Calculated properties

Si–O bond hydrolysis of Si(SiH3)3–OH (Si cluster model) in water (associative route in pure H₂O, 3 explicit waters in addition to the reactants) was studied in r2SCAN-D4/SMD//B3LYP-D4 (remark: this method missed its lab check), where its G_rel of the reactant complex (RC) at 25 °C, with the infinitely separated reactants set to zero equals 8.6 kJ/mol, its free energy of TS1 (Si–O formation with H transfer) relative to the isolated reactants at 25 °C equals 90.4 kJ/mol, its G(adduct intermediate) − G(separated reactants) at 25 °C equals 82.5 kJ/mol, its ΔG(TS2, Si–O cleavage + 2 H transfers) vs. separated reactants at 25 °C equals 83.5 kJ/mol and its Gibbs free energy of the product complex relative to the separated reactants at 25 °C equals 8.9 kJ/mol.
Nickel incorporated on the zirconium sublattice (NiZr) in rock-salt zirconium nitride was studied in PBEsol (remark: not checked against measurements), where its lowest principal value of the force dipole tensor (positive when it dilates the crystal) equals -2.9 eV, its intermediate eigenvalue of the elastic dipole tensor (positive for lattice expansion) equals -2.9 eV and its maximum eigenvalue of the elastic dipole tensor Pij (positive = expansive) equals 1.9 eV.
subsurface interstitial F under the Si-terminated PtSi(011) surface (axes b < a < c, the most weakly bound atom of an adsorbed layer of 5.1 F atoms/nm² (4 per cell), with the others left on the surface, most stable site 2.37 to 4.73 Å deep) was studied in rev-vdW-DF2 (remark: this method missed its lab check on pure metals), where its E − E(F on surface) equals 3.92 eV.
The complex formed by hafnium incorporated on the aluminum sublattice and zinc incorporated on the aluminum sublattice (HfAl–ZnAl) in AlN (aluminum nitride) (net charge +1, electron spin 1/2, roughly Cs local symmetry) was studied in r2SCAN on HSE06 geometries, where its total aluminum spin population equals 0.00 electrons, its total hafnium spin population equals 0.00 electrons, its total nitrogen spin population equals 0.94 electrons and its total zinc spin population equals 0.06 electrons.
the process e⁻ + Co(CO)(NO)(N2) → Co(NO)(N2)⁻ + CO (DEA, gas phase) was studied in CCSD(T)//ωB97X-D3(BJ) (remark: not checked against measurements; some of this molecule's thresholds have a large triples correction), where its 0 K thermochemical threshold energy equals 0.34 eV.
An O atom (bonded to 2 Ga and 1 Zn; 3.08 Å from the defect) at an O vacancy (charge +2; the missing O was bonded to 4 Zn; nearest metals Zn at 2.4 Å, Zn at 2.8 Å, Zn at 3.0 Å, Zn at 3.1 Å and Ga at 3.6 Å) in amorphous oxide with a metal composition of In:Ga:Zn = 1:3:6 was studied in HSE06 on r2SCAN geometries (remark: such values missed their lab check; a learned potential made the glass; includes a lasting rearrangement of the glass), where its ¹⁷O quadrupole coupling C_Q (eQV_zz/h) equals 5.79 MHz.
A pair of substitutional tungsten (replacing aluminum) and interstitial oxygen atoms in CuAl2 (copper dialuminide) (No. 140) (θ phase, supercell of 96 sites, pair separation 3.90 Å, no common host neighbour, O coordinated by 4 Al) was studied in PBEsol on rescaled r2SCAN geometries (remark: not checked against measurements; the interaction reaches far, so further shells and periodic images may matter), where its binding energy Eb (positive values indicate an attractive interaction) equals -0.081 eV.
The reaction Zr* + F* + Zn(C2H5)2(g) → Zr(C2H5)* + ZnF(C2H5)(g) at a top Zr atom (originally bonded to 6 F; already out on the surface, 6.4 Å from its lattice site) on fluorinated monoclinic ZrO2(-111), with 18.0 F per nm² (in a rebuilt form of the surface, 1.33 nm² cell) was studied in r2SCAN+rVV10 (remark: not checked against measurements; includes a rearrangement of the surface; the surface has many rebuilt forms, and lower ones may exist; the surface is metastable, as it has a lower form), where its ligand-uptake reaction energy equals 0.94 eV.
Within PW6B95-D3(BJ)//ωB97X-D3(BJ), gas-phase WOCl4 + CH3CH(CH3)OH ⟶ WO(CH3CH(CH3)O)Cl3 + HCl (remark: the same calculation in ωB97M-V missed its lab check on transition metals' reaction enthalpies) is found to have a reaction enthalpy ΔHr (298 K) of -36.7 kJ/mol.
Cd_Ga at the Ga core of the 90° Shockley partial dislocation in GaSb (gallium antimonide) (No. 216) (Burgers vector 1/6⟨112⟩, line along ⟨110⟩, glide plane (111), core structure: glide set, with the double-period reconstruction, one defect per 17.3 Å of line) was studied in r2SCAN, where its Cd nearest-neighbour distance at the dislocation core (q = -1) equals 2.79 Å, its Löwdin Q(Cd), core site, charge state -1 equals 1.18 e, its distance of the lowest-energy site from the dislocation core centre, charge state -1 equals 3.3 Å and its ΔV/V (Voronoi) of its most favorable site in the clean core (q = -1) equals 6.4 %.
A Zn atom (bonded to 4 O; 3.28 Å from the defect) at an O vacancy with one H 2.3 Å away (charge -1; as H on metal; the missing O was bonded to 2 Ga and 1 Zn; the metals nearest to the vacant site are Ga at 1.6 Å, Ga at 1.8 Å, Zn at 2.5 Å, Zn at 2.9 Å and Zn at 3.3 Å) in amorphous gallium zinc oxide with an atomic Ga:Zn ratio of 1:5 was studied in r2SCAN (remark: such values missed their lab check; a learned potential made the glass; metals trap two of the electrons, and in HSE06 such forms are almost never as stable as charge +1), where its zinc-67 quadrupolar coupling C_Q equals 23.6 MHz and its quadrupolar asymmetry equals 0.07.
A free-standing (111) slab, 1.24 nm thick, of TiSi2 (titanium disilicide) (No. 70) (a the shortest and c the longest lattice parameter, 20-atomic-layer film, Si-terminated top and bottom by a cut 0.28 Å above the next Si layer, H coverage of 4.4 atoms/nm² as an ordered layer on the top face, temperature 300 K, transport direction [1-10]) was studied in RPBE on rescaled r2SCAN geometries (remark: not checked against measurements), where its G_ball/W (ΔEF = -0.2 eV) equals 6.58 G₀/nm, its G_ball/W (ΔEF = -0.1 eV) equals 6.05 G₀/nm, its G_ball/W (ΔEF = +0.1 eV) equals 5.02 G₀/nm and its G_ball/W (ΔEF = +0.2 eV) equals 4.58 G₀/nm.
Within r2SCAN, an In atom (bonded to 5 O; 3.23 Å from the defect) at an O vacancy with one H 2.3 Å away (charge -1; as H on metal; the missing O was bonded to 1 In and 2 Ga; the metals nearest to the vacant site are Ga at 1.7 Å, In at 1.7 Å, Ga at 2.2 Å, Zn at 3.2 Å and In at 3.2 Å) in amorphous oxide with a metal composition of In:Ga:Zn = 2:1:1 (remark: not checked against measurements; a learned potential made the glass; it may ionize in a larger cell; metals trap two of the electrons, and in HSE06 such forms are almost never as stable as charge +1; without the cell's charged background, about 0.2 eV higher per unit of positive charge; with the core hole its sign may differ) is found to have a ΔEB(In 1s, initial state) with respect to the pristine-film In average of 0.12 eV and an In 1s binding energy shift in the initial-state approximation, relative to the same atom without the defect of -0.04 eV.
Ruddlesden-Popper Sr5Ti4O13 with 2 La for Sr and 2 Na for Sr in 2 formula units (lowest arrangement found, stress-free, space group Cc, the ideal Ruddlesden-Popper cell's axes a ≤ b) was studied in PBEsol (remark: not checked against measurements; its symmetry isn't settled; includes local shifts around the defects), where its mean polar displacement Δ_Ti along a equals 0.007 Å, its mean Ti polar displacement ⟨ub⟩ equals 0.007 Å and its average polar displacement of Ti along c equals 0.006 Å.
Within CCSD(T)//ωB97X-D3(BJ), the gas-phase dissociative electron attachment e⁻ + SiCl2(OSiMe3) → SiCl(OSiMe3) + Cl⁻ (remark: not checked against measurements) is found to have a 0 K thermochemical threshold energy of -0.79 eV.
Within r2SCAN on r2SCAN+rVV10 geometries, a B atom (bonded to 3 H, and to 3 Mo of the surface) of intact adsorbed BH3 on bare Mo(110) (coverage 0.89 per nm²) is found to have a ground-state Bader charge of B of 0.94 e, a Q_Bader of B (final state, incl. core-hole charge) of -0.59 e and a Bader electrons gained by the adsorbate upon core-hole creation (overestimates the charge transfer) of 0.90.
the aqueous half-reaction [TiOF2(OH)2]²⁻ + H2O + H⁺ + e⁻ ⇌ [TiF2(OH)3(H2O)]²⁻ was studied in ωB97M-V/SMD//B3LYP-D4 with 12 explicit outer waters (remark: the method's mean absolute error on like measurements is 0.19 V), where its standard reduction potential vs. SHE equals -0.44 V.
The iron interstitial (Fe(i)) in ZnO (zinc oxide) (+3 charge state with 5 unpaired e⁻) was studied in PBEsol, where its shortest Fe–O interatomic distance equals 1.84 Å, its bond-stretching force constant k between Fe and its nearest O neighbor equals 14.0 eV/Å², its distance from Fe to each of its 2nd to 3rd closest O neighbors equals 1.90 Å, its Fe–O stretching force constant for the 2nd to 3rd nearest O atoms equals 9.7 eV/Å², its d(Fe–O) for the 4th nearest O atom equals 1.98 Å and its bond-stretching force constant k between Fe and its 4th closest O atom equals 6.0 eV/Å².
The recoil ejection of HfF from the surface of fluorinated monoclinic HfO2(-111), with 18.3 F per nm² (kick along the outward normal to the group HfF as a whole, which has 3 Hf-O and 4 Hf-F bonds to the surface and whose Hf lies 1.78 Å below the highest atom, 1.31 nm² cell at 0 K, one trajectory after a recoil of 13.84 eV) was studied in r2SCAN molecular dynamics, where its net potential-energy increase ΔEp after 15.17 fs equals 1.19 eV, its net potential-energy increase ΔEp after 31.23 fs equals 2.59 eV, its net potential-energy increase ΔEp after 47.73 fs equals 4.19 eV, its net potential-energy increase ΔEp after 64.85 fs equals 5.98 eV, its net potential-energy increase ΔEp after 85.85 fs equals 6.90 eV and its net potential-energy increase ΔEp after 112.85 fs equals 8.16 eV.
Within PBEsol, silver at the coincidence-lattice interface of iridium (111) with the (0001) face of β-phase Si3N4 (1 solute per 1.60 nm², 25:3 surface unit cell match, twist angle 30°, Si3N4 strain 3.2% and 3.2%) (remark: not checked against measurements; an idealized interface, with no sites tried inside the Si3N4) is found to have an E_seg at the most favorable segregation site, relative to a substitutional site in bulk Ir (negative if bound) of -1.39 eV.
Within LAK with a full core hole on r2SCAN geometries, an O atom (neighbours Ga at 1.89 Å (which has 5 O), Zn at 2.02 Å (4 O), In at 2.04 Å (5 O)) in InGaZnO4 (amorphous, low density, 5.53 g/cm³) (non-defective cell, melt-quench realization 7, spectrum broadened by 1 eV, photon energies calibrated using the experimental ZnO peak) (remark: not checked against measurements; a learned potential made the glass) is found to have an O K-edge σ_abs at peak 1 of 3 of 1.03 Mb, an O K-edge absorption cross section at the 2nd of 3 peaks of 0.61 Mb and a σ_peak (O K-edge XAS, peak 3 of 3) of 0.66 Mb.
Within optB88-vdW//rev-vdW-DF2, Mo(CH3NCH2)(N(CH3)2) adsorbed on Mo/Si-terminated tetragonal MoSi2(110) (remark: the same calculation in rev-vdW-DF2 missed its lab check) is found to have a ΔE_form (ref. Mo(s), CH4(g), NH3(g), H2(g)) of 2.57 eV.
Within r2SCAN with semicore states, an O atom (bonded to 2 In and 1 Ga at 1.81 to 2.25 Å) in amorphous indium gallium oxide with an atomic In:Ga ratio of 2:1 (defect-free quenched configuration #6) (remark: such values missed their lab check; a learned potential made the glass) is found to have a ¹⁷O quadrupole coupling C_Q (eQV_zz/h) of -5.72 MHz.
Within DD-r2SCAN, the complex formed by molybdenum incorporated on the indium sublattice and the fluorine interstitial (Mo(In)–F(i)) in bixbyite indium oxide (lowest formation energy configuration for each q) (remark: not checked against measurements) is found to have a V_rel (q = +1, EF = VBM) of 1.3 Å^3 and a ΔV_rel (q = +1, EF = EC) of 6.9 Å^3.
Within HSE06 on r2SCAN+rVV10 geometries, a single layer of NbOI2-type NbOI2 (at +4% strain along the halogen-bridged axis with the other axis held, uniform polarization reversal at fixed lattice) (remark: not checked against measurements; not at this method's own saddle) is found to have a polarization switching barrier of 27.37 meV per 8-atom cell.
Within RPBE on r2SCAN geometries, Ag in solid solution in Hf (hafnium) (No. 194) (remark: the same calculation in r2SCAN missed its lab check on differences between solutes) is found to have a Q_vac (equilibrium, from the most stable site) of 3.04 eV.
Within transition-state theory on RPBE//r2SCAN+rVV10, the reaction Me* + H* → CH4 (ligand's removal by adsorbed hydrogen; following CH4 → Me* + H*) on clean Co(0001) (lateral cell area of 0.84 nm²) (remark: not checked against measurements; a higher saddle may lie on the way) is found to have a log10(k/s⁻¹) at 100 °C of 0.2, a log10(k/s⁻¹) at 200 °C of 3.1, a log10(k/s⁻¹) at 300 °C of 5.0 and a log10(k/s⁻¹) at 400 °C of 6.4.
the aqueous reaction H3PO4 + SiF2(OH)(CH2SiH3) → SiH3(CH3) + SiF2(OH)(OP(O)(OH)2) (undissociated molecules at 1 mol/L in pure water, no explicit solvent) was studied in PBE0-D3(BJ)/SMD//B3LYP-D4 (remark: checked against only a few measurements), where its free energy of reaction ΔGr (T = 25 °C) equals -62.4 kJ/mol.
B-steps, running along a close-packed direction with triangular microfacets, on the (111) surface of Pt (platinum) (No. 225) (no reconstruction, monolayer-high, from the (221) vicinal surface with 8.0 Å wide terraces) was studied in r2SCAN+rVV10 on rescaled PBEsol geometries (remark: such dipoles came out smaller than the few measured ones), where its step dipole per period along the edge (positive values lower the work function) equals 0.178 D.
H migration along the hcp Ru (11-23)[1-100] symmetric tilt GB was studied in PBEsol (remark: the same calculation in r2SCAN missed its lab check), where its total activation energy for diffusion along [1-100] equals 0.32 eV, its total activation energy for diffusion along [11-2-2] equals 0.58 eV, its minimum activation energy over directions, referenced to bulk diffusion equals -0.26 eV and its lowest grain-boundary diffusion activation energy relative to bulk, including the segregation energy equals -0.51 eV.
Within LAK on r2SCAN geometries, an O atom (bonded to 1 Ga and 2 Zn at 1.82 to 1.98 Å) in amorphous Ga-Zn oxide (Ga:Zn = 2:1) (defect-free, quenched sample 3) (remark: such values missed their lab check; a learned potential made the glass) is found to have a ¹⁷O quadrupole coupling C_Q (eQV_zz/h) of 4.47 MHz.
Within TASK on r2SCAN+rVV10 geometries, 2H-WSe2 (P63/mmc) with Tc on 4.17% of the W sites (6.7×10²⁰ cm⁻³) (bulk layered crystal, periodic array of neutral dopants, at the undoped r2SCAN+rVV10 lattice, site symmetry mm2, no spin-orbit coupling) (remark: not checked against measurements; another form is close in energy, and other methods may prefer it) is found to have a mean position of the second-lowest majority-spin-channel Tc-d state in the conduction band with respect to the valence-band top of 2.15 eV, a bottom of the second-lowest Tc d level in the conduction band in the majority-spin channel, referenced to the valence band maximum of 1.97 eV, an E_top(second-lowest Tc d level, majority spin, in CB) − E_VBM of 2.38 eV, a fractional occupancy of the second-lowest Tc d-derived level in the conduction band, majority spin of 0.0 % and a Tc-projected weight of the second-lowest majority-spin Tc d level within the conduction band of 38 %.